Calculated properties

PET-OMAD-S (machine-learned potential) run on GeSe (germanium monoselenide), atomically thin sheet, in-plane uniaxial ε = +2%, ⊥ shortest lattice translation, other dimensions kept constant finished: E_strain = 1.448 meV/atom, in-plane uniaxial stress (+ tensile, − compressive) = 0.552 N/m
PBEsol run on GaAlNAs in P3m1, +4.5% uniaxial strain along [1-100], other dimensions held (remark: doubtful) finished: E_strain = 12.44 meV/atom
PBE+D3(BJ) run on AgCuF4 in P21/c, +1.2% shear strain between [001] and [010] finished: E_strain = -0.394 meV/atom, shear component of the stress tensor = 0.082 GPa
MACE-MPA-0 (machine-learned potential) run on Li4NH in I41/a, +1% biaxial strain in the (100) plane finished: E_strain = -1.841 meV/atom, half-trace of the in-plane stress tensor (compression negative) = 0.546 GPa
MEAM (force field) run on MnFeNi2 in #47, under uniaxial strain of -3.6% in the [001] direction finished: E_strain = 10.41 meV/atom, uniaxial stress (+ tensile, − compressive) = -8.447 GPa
rev-vdW-DF2 run on CdZnSeTe in #25, +1% biaxial strain parallel to (001) finished: E_strain = 1.295 meV/atom, half-trace of the in-plane stress tensor (compression negative) = 0.477 GPa
PET-OMat-S (machine-learned potential) run on rutile (titania), under uniaxial strain of -1% in the [100] direction finished: E_strain = 0.498 meV/atom, uniaxial stress (+ tensile, − compressive) = -1.475 GPa
BKS (force field) run on stishovite (silicon dioxide), under uniaxial strain of -3.6% in the [110] direction finished: E_strain = 21.60 meV/atom, uniaxial stress (+ tensile, − compressive) = -26.16 GPa
PBEsol run on GeSc2Se2Te2 in #119, under uniaxial strain of +1% in the [100] direction finished: E_strain = 1.029 meV/atom, uniaxial stress (+ tensile, − compressive) = 1.320 GPa
LDA run on ordered Cd0.5Zn0.5O in #156, +2.25% equibiaxial strain in (0001), other strain components zero finished: E_strain = 10.01 meV/atom, half-trace of the in-plane stress tensor (compression negative) = 5.358 GPa
MACE-MPA-0 (machine-learned potential) run on Zn3Ga2O6 in #160, +2% biaxial strain parallel to (0001) finished: E_strain = 7.625 meV/atom, half-trace of the in-plane stress tensor (compression negative) = 5.061 GPa
PBE+D3 run on CdI2-type tin(IV) selenide, under uniaxial strain of -2% in the [1-100] direction finished: E_strain = 3.101 meV/atom, uniaxial stress (+ tensile, − compressive) = -1.819 GPa